Computed values

r2SCAN+rVV10 gives the strontium gallium chloride SrGa$_{2}$Cl$_{8}$ (#13) an occupation n_4s per Ga atom of 0.8, a gallium 4s band centre (filled states only, valence band top at zero) of -7.54 eV, an occupation n_4p per Ga atom of 1.5, an occupation n_3p per Cl atom of 5.5 and a chlorine 3p band centre (filled states only, valence band top at zero) of -1.28 eV.

DFT (r2SCAN) gives CuAu4Zn2Al (R-3m) an interband imaginary permittivity ε″ at 3 eV of 9.9 and an interband imaginary permittivity ε″ at 5 eV of 4.1.

DFT (r2SCAN) gives AuGaAl intermetallic (#129) an occupation n_3p per Al atom of 2.1 and a band center ε_3p − E$_{F}$ of occupied Al states of -4.07 eV.

DFT (r2SCAN) gives Zr$_{6}$Os$_{7}$Ga$_{16}$ intermetallic (#225) a DOS at the Fermi level (SOC included) of 0.54 per eV per atom.

DFT (r2SCAN) gives NbPt$_{12}$Al$_{3}$ intermetallic (#123) an occupation n_4d per Nb atom of 4.0, a band center ε_4d − E$_{F}$ of occupied Nb states of -4.06 eV, an occupation n_5d per Pt atom of 8.9, a band center ε_5d − E$_{F}$ of occupied Pt states of -3.76 eV, an occupation n_3p per Al atom of 2.1 and a band center ε_3p − E$_{F}$ of occupied Al states of -5.06 eV.

DFT (r2SCAN) gives GaRhNiLaSb (#129) a real relative permittivity (n² − k²) at 633 nm of -0.64 and an imaginary dielectric function ε$_{2}$(633 nm) of 18.

r2SCAN+U gives YbCu3Mn4O12 (Im-3) an unscreened Drude plasma energy of 1.59 eV, a fraction of incident sunlight absorbed by an opaque specimen of 75 %, a luminous transmittance of a 10 nm thick film of 62 % and a mean imaginary part of the interband dielectric function from 800 to 2500 nm of 2.2.

DFT (r2SCAN) predicts that Zr5Sn2Si2 (Cmce) has an occupation n_4d per Zr atom of 3.2, a band center ε_4d − E$_{F}$ of occupied Zr states of -1.88 eV, an occupation n_5s per Sn atom of 1.4, a band center ε_5s − E$_{F}$ of occupied Sn states of -7.68 eV, an occupation n_5p per Sn atom of 2.9 and a band center ε_5p − E$_{F}$ of occupied Sn states of -2.41 eV.

DFT (r2SCAN) gives ZrNaCs$_{2}$OF$_{5}$ (#107) an average Cs Bader charge of 0.90 e, an average Na Bader charge of 0.91 e, an average Zr Bader charge of 2.70 e, an average O Bader charge of -1.28 e and an average F Bader charge of -0.83 e.

DFT (r2SCAN) gives Li3ErSc2Se6 (C2/m) a formation energy per atom of -1.87 eV atom⁻¹.

DFT (r2SCAN) predicts that NaO$_{3}$ (sodium ozonide) (#44) has an electron effective mass along a of 12 m₀, a conduction-band effective mass along c of 12 m₀ and an effective electron mass in the b direction of 19 m₀.

r2SCAN+rVV10 gives YKTeS (#160) a formation energy per atom of -1.90 eV atom⁻¹.